Calculated properties

We ran r²SCAN+rVV10 on a t-ZrO2 (101) slab in vacuum (P42/nmc, 6 cation layers) (indexed on a 3.6 × 3.6 × 5.2 Å cell, bare, doped with 1 N for O and 1 F for O per 45 Å² cell, dopants in the outermost cation layer) (remark: not checked against measurements; the k-mesh can miss a band edge) and found that its ionisation energy (face near the dopants) is 6.85 eV, its ionisation energy (far face) is 7.09 eV, its electron affinity (face near the dopants) is 2.69 eV, its electron affinity (far face) is 2.93 eV and its calculated band gap (counting any surface states) is 4.16 eV.
When a polar o-phase (Pca21) HfO2 (100) film with 6 layers of metal ions and vacuum on both sides (spontaneous polarization along c, 1×2 cell, bare surfaces, 1 Hf replaced by Ce per 51 Å² cell, dopants in the outermost cation plane) is calculated with one-shot HSE06 on r²SCAN+rVV10 orbitals and geometries (remark: not checked against measurements; includes a lasting rearrangement of the host; the k-mesh can miss a band edge), the ionisation energy (face near the dopants) is 8.06 eV, the ionisation energy (far face) is 8.44 eV, the electron affinity (face near the dopants) is 3.45 eV, the electron affinity (far face) is 3.83 eV and the calculated band gap (counting any surface states) is 4.61 eV.
When a free-standing rutile (P42/mnm) GeO2(110) slab with 6 cation layers (2×1, bare, 2 Y for Ge and 1 O vacancy per cell (36 Å²), dopants in the cation layer just beneath the outermost one) is calculated with r²SCAN+rVV10 (remark: not checked against measurements; the k-mesh can miss a band edge), the ionisation energy (face near the dopants) is 7.70 eV, the ionisation energy (far face) is 8.17 eV, the electron affinity (face near the dopants) is 5.75 eV, the electron affinity (far face) is 6.21 eV and the calculated band gap (counting any surface states) is 1.95 eV.
When a t-HfO2 (112) slab in vacuum (P42/nmc, 8 cation layers) (3.6 × 3.6 × 5.2 Å cell setting, each surface with 1 × (2 N in place of 3 O) per 36 Å² cell) is calculated with one-shot HSE06 on r²SCAN+rVV10 orbitals and geometries (remark: not checked against measurements; it may have no barrier to the lower form; only metastable; the k-mesh can miss a band edge), the ionisation energy (mean of both faces) is 6.09 eV and the electron affinity (mean of both faces) is 1.38 eV.
When a free-standing (100) film of 6 cation layers cut from β (C2/m) Ga2O3 (indexed on a 12.2 × 3.0 × 5.8 Å cell, 2×1 cell, bare, doped with 2 N for O and 1 O vacancy per 35 Å² cell, dopants in the middle layers) is calculated with one-shot HSE06 on r²SCAN+rVV10 orbitals and geometries (remark: not checked against measurements; the k-mesh can miss a band edge), the ionisation energy (face with the higher vacuum level) is 7.45 eV, the ionisation energy (face with the lower vacuum level) is 6.19 eV, the electron affinity (face with the higher vacuum level) is 5.29 eV, the electron affinity (face with the lower vacuum level) is 4.03 eV and the calculated band gap (counting any surface states) is 2.16 eV.
We ran one-shot HSE06 on r²SCAN+rVV10 orbitals and geometries on a free-standing (-111) film of 6 cation layers cut from monoclinic (P21/c) Hf0.5Zr0.5O2 (Hf and Zr in alternate planes, with 2 H2O taken up on each face per 44 Å² cell) (remark: this method missed its lab check; sensitive to the arrangement of H; the k-mesh can miss a band edge) and found that its ionisation energy (from the bulk band edge, face with the higher vacuum level) is 7.33 eV and its ionisation energy (from the bulk band edge, face with the lower vacuum level) is 7.29 eV.
We ran one-shot HSE06 on r²SCAN+rVV10 orbitals and geometries on a (0001)-cut slab of B4 (wurtzite, P63mc) ZnO with 7 cationic layers and vacuum on both sides ((2×2) surface cell, OH⁻ on the positive face and H⁺ on the negative face, 2 of each added per 36 Å²) (remark: this method missed its lab check; sensitive to the arrangement of H; the k-mesh can miss a band edge) and found that its ionisation energy (from the bulk band edge, polarization's positive face) is 5.44 eV and its ionisation energy (from the bulk band edge, polarization's negative face) is 5.85 eV.
When an M-phase (P21/c) ZrO2 (001) film with 6 layers of metal ions and vacuum on both sides (2×1 cell, bare, 2 In on Zr sites and 1 O vacancy per 54 Å² cell, dopants in the middle layers) is calculated with r²SCAN+rVV10 (remark: not checked against measurements; the doped film is only metastable; the k-mesh can miss a band edge), the ionisation energy (face with the higher vacuum level) is 8.12 eV, the ionisation energy (face with the lower vacuum level) is 7.81 eV, the electron affinity (face with the higher vacuum level) is 4.46 eV, the electron affinity (face with the lower vacuum level) is 4.15 eV and the calculated band gap (counting any surface states) is 3.66 eV.
When a freestanding (111) film of cubic-phase CeO2 (fluorite, space group Fm-3m) with a thickness of 5 cation layers (clean film held at +2% biaxial lattice strain) is calculated with r²SCAN+rVV10 (remark: not checked against measurements; the k-mesh can miss a band edge), the ionisation energy (mean of both faces) is 6.40 eV, the electron affinity (mean of both faces) is 4.37 eV and the calculated band gap (counting any surface states) is 2.03 eV.
When an isolated (0001)-oriented La2O3 film with 6 cation layers, taken from the hexagonal P-3m1 structure (indexed on a 3.9 × 3.9 × 6.1 Å cell, 2×2 cell, bare, doped with 1 Hf for La and 1 N for O per 53 Å² cell, dopants in the middle layers) is calculated with one-shot HSE06 on r²SCAN+rVV10 orbitals and geometries (remark: not checked against measurements; the k-mesh can miss a band edge), the ionisation energy (face with the higher vacuum level) is 6.13 eV, the ionisation energy (face with the lower vacuum level) is 5.82 eV, the electron affinity (face with the higher vacuum level) is 1.22 eV, the electron affinity (face with the lower vacuum level) is 0.91 eV and the calculated band gap (counting any surface states) is 4.92 eV.
When a t-Hf0.5Zr0.5O2 (101) slab in vacuum (P42/nmc, 6 cation layers) (orientation referred to a 3.6 × 3.6 × 5.2 Å cell, alternate Hf and Zr planes, clean slab, 1 Mg replacing Hf and 1 O vacancy per 45 Å² lateral cell, dopants at the surface cation layer) is calculated with r²SCAN+rVV10 (remark: not checked against measurements; the doped film is only metastable; the k-mesh can miss a band edge), the ionisation energy (face near the dopants) is 6.50 eV, the ionisation energy (far face) is 6.72 eV, the electron affinity (face near the dopants) is 2.55 eV, the electron affinity (far face) is 2.77 eV and the calculated band gap (counting any surface states) is 3.95 eV.
When I41/amd TiO2 (anatase) as a freestanding (101) slab 6 cation layers thick (2×1 cell, bare, 2 Lu on Ti sites and 1 O vacancy per 39 Å² cell, dopants in the middle layers) is calculated with r²SCAN+rVV10 (remark: not checked against measurements; the k-mesh can miss a band edge; 4f levels left out), the ionisation energy (face with the higher vacuum level) is 7.73 eV, the ionisation energy (face with the lower vacuum level) is 7.23 eV, the electron affinity (face with the higher vacuum level) is 5.21 eV, the electron affinity (face with the lower vacuum level) is 4.71 eV and the calculated band gap (counting any surface states) is 2.52 eV.
When an M-phase (P21/c) Hf0.5Zr0.5O2 (-111) film with 6 layers of metal ions and vacuum on both sides (Hf and Zr in alternate planes, with 2 H2O taken up on each face, doped with 1 La for Hf and 1 interstitial H per 44 Å² cell, dopants in the middle layers) is calculated with one-shot HSE06 on r²SCAN+rVV10 orbitals and geometries (remark: not checked against measurements; sensitive to the arrangement of H; the k-mesh can miss a band edge), the ionisation energy (face with the higher vacuum level before doping) is 6.72 eV, the ionisation energy (face with the lower vacuum level before doping) is 7.36 eV, the electron affinity (face with the higher vacuum level before doping) is 1.67 eV, the electron affinity (face with the lower vacuum level before doping) is 2.31 eV and the calculated band gap (counting any surface states) is 5.05 eV.
When an M-phase (P21/c) Hf0.5Zr0.5O2 (001) film with 6 layers of metal ions and vacuum on both sides (Hf and Zr in alternate planes, 2×1 cell, bare, doped with 1 Ce for Hf per 53 Å² cell, dopants in the second cation layer at the face with the lower vacuum level before doping) is calculated with r²SCAN+rVV10 (remark: not checked against measurements; the k-mesh can miss a band edge), the ionisation energy (face with the higher vacuum level before doping) is 7.83 eV, the ionisation energy (face with the lower vacuum level before doping) is 7.34 eV, the electron affinity (face with the higher vacuum level before doping) is 5.90 eV, the electron affinity (face with the lower vacuum level before doping) is 5.41 eV and the calculated band gap (counting any surface states) is 1.93 eV.
We ran one-shot HSE06 on r²SCAN+rVV10 orbitals and geometries on an M-phase (P21/c) ZrO2 (001) film with 6 layers of metal ions and vacuum on both sides (bare 2×1 supercell of 54 Å² with 1 Y substituting for Zr and 1 interstitial H, dopants in the surface cation layer) (remark: not checked against measurements; the k-mesh can miss a band edge) and found that its ionisation energy (face near the dopants) is 7.63 eV, its ionisation energy (far face) is 8.86 eV, its electron affinity (face near the dopants) is 2.15 eV, its electron affinity (far face) is 3.38 eV and its calculated band gap (counting any surface states) is 5.48 eV.
When a polar o-phase (Pca21) HfO2 (100) film with 6 layers of metal ions and vacuum on both sides (polarization along c, 1×2 supercell of 51 Å², unpassivated, 2 Dy on Hf sites plus 1 V_O, dopants in the central layers) is calculated with one-shot HSE06 on r²SCAN+rVV10 orbitals and geometries (remark: not checked against measurements; the doped film is only metastable; the k-mesh can miss a band edge; 4f levels left out), the ionisation energy (face with the higher vacuum level) is 8.44 eV, the ionisation energy (face with the lower vacuum level) is 8.03 eV, the electron affinity (face with the higher vacuum level) is 3.36 eV, the electron affinity (face with the lower vacuum level) is 2.94 eV and the calculated band gap (counting any surface states) is 5.09 eV.
When an M-phase (P21/c) HfO2 (111) film with 6 layers of metal ions and vacuum on both sides (without passivation, 1 Al at Hf sites and 1 H interstitials per 49 Å² cell, dopants in the outermost cation layer) is calculated with one-shot HSE06 on r²SCAN+rVV10 orbitals and geometries (remark: not checked against measurements; the k-mesh can miss a band edge), the ionisation energy (face near the dopants) is 7.40 eV, the ionisation energy (far face) is 7.93 eV, the electron affinity (face near the dopants) is 1.71 eV, the electron affinity (far face) is 2.24 eV and the calculated band gap (counting any surface states) is 5.69 eV.
We ran one-shot HSE06 on r²SCAN+rVV10 orbitals and geometries on a free-standing (001) slab of antipolar orthorhombic (Pbca) ZrO2 with 6 cation layers (Miller indices based on a 10.1 × 5.3 × 5.1 Å unit cell, unpassivated, 2 Al_Zr + 1 V_O per 53 Å² cell, Al in the first subsurface cation layer) (remark: not checked against measurements; includes a lasting rearrangement of the host; the k-mesh can miss a band edge) and found that its ionisation energy (face near the dopants) is 8.79 eV, its ionisation energy (far face) is 7.70 eV, its electron affinity (face near the dopants) is 3.75 eV, its electron affinity (far face) is 2.66 eV and its calculated band gap (counting any surface states) is 5.04 eV.
We ran one-shot HSE06 on r²SCAN+rVV10 orbitals and geometries on a t-ZrO2 (101) slab in vacuum (P42/nmc, 6 cation layers) (indexed on a 3.6 × 3.6 × 5.2 Å cell, with 2 H2O taken up on each face, doped with 1 La for Zr and 1 interstitial H per 45 Å² cell, dopants in the second cation layer) (remark: not checked against measurements; sensitive to the arrangement of H; the k-mesh can miss a band edge) and found that its ionisation energy (face near the dopants) is 7.65 eV, its ionisation energy (far face) is 7.61 eV, its electron affinity (face near the dopants) is 2.02 eV, its electron affinity (far face) is 1.98 eV and its calculated band gap (counting any surface states) is 5.63 eV.
We ran one-shot HSE06 on r²SCAN+rVV10 orbitals and geometries on an M-phase (P21/c) Hf0.5Zr0.5O2 (111) film with 6 layers of metal ions and vacuum on both sides (alternate hafnium and zirconium planes, bare faces, 2 gadolinium in place of hafnium and 1 oxygen vacancy per 49 Å² cell, dopants in the first cation layer from the surface) (remark: not checked against measurements; the k-mesh can miss a band edge; 4f levels left out) and found that its ionisation energy (face near the dopants) is 7.42 eV, its ionisation energy (far face) is 7.78 eV, its electron affinity (face near the dopants) is 2.07 eV, its electron affinity (far face) is 2.43 eV and its calculated band gap (counting any surface states) is 5.35 eV.
When a free-standing (-111) film of 6 cation layers cut from monoclinic (P21/c) Hf0.5Zr0.5O2 (Hf and Zr in alternate planes, bare, doped with 2 Dy for Hf and 1 O vacancy per 44 Å² cell, dopants in the second cation layer) is calculated with one-shot HSE06 on r²SCAN+rVV10 orbitals and geometries (remark: not checked against measurements; includes a move of the O vacancy to the surface; the k-mesh can miss a band edge; 4f levels left out), the ionisation energy (face near the dopants) is 7.16 eV, the ionisation energy (far face) is 7.56 eV, the electron affinity (face near the dopants) is 1.89 eV, the electron affinity (far face) is 2.29 eV and the calculated band gap (counting any surface states) is 5.27 eV.
When an unsupported (100) thin film of β-phase (C2/m) Ga2O3 with a thickness of 6 cation layers (Miller indices for a 12.2 × 3.0 × 5.8 Å cell, 2×1 supercell, unpassivated, 1 Al_Ga per 35 Å² cell, dopants in the central layers) is calculated with one-shot HSE06 on r²SCAN+rVV10 orbitals and geometries (remark: not checked against measurements; the k-mesh can miss a band edge), the ionisation energy (face with the higher vacuum level) is 8.18 eV, the ionisation energy (face with the lower vacuum level) is 8.06 eV, the electron affinity (face with the higher vacuum level) is 4.13 eV, the electron affinity (face with the lower vacuum level) is 4.01 eV and the calculated band gap (counting any surface states) is 4.05 eV.
When an M-phase (P21/c) HfO2 (001) film with 6 layers of metal ions and vacuum on both sides (2×1, no adsorbates, 2 Sm_Hf + 1 V_O / 53 Å², dopants in the outermost cation layer) is calculated with r²SCAN+rVV10 (remark: not checked against measurements; includes a lasting rearrangement of the host; the k-mesh can miss a band edge; 4f levels left out), the ionisation energy (face near the dopants) is 6.01 eV, the ionisation energy (far face) is 7.39 eV, the electron affinity (face near the dopants) is 2.01 eV, the electron affinity (far face) is 3.39 eV and the calculated band gap (counting any surface states) is 4.00 eV.
When a (10-10)-cut slab of B4 (wurtzite, P63mc) GaN with 6 cationic layers and vacuum on both sides (2×1, bare, 1 Y for Ga per cell (33 Å²), dopants in the middle layers of the film) is calculated with one-shot HSE06 on r²SCAN+rVV10 orbitals and geometries (remark: not checked against measurements; the k-mesh can miss a band edge), the ionisation energy (face with the higher vacuum level) is 6.54 eV, the ionisation energy (face with the lower vacuum level) is 6.34 eV, the electron affinity (face with the higher vacuum level) is 3.71 eV, the electron affinity (face with the lower vacuum level) is 3.50 eV and the calculated band gap (counting any surface states) is 2.84 eV.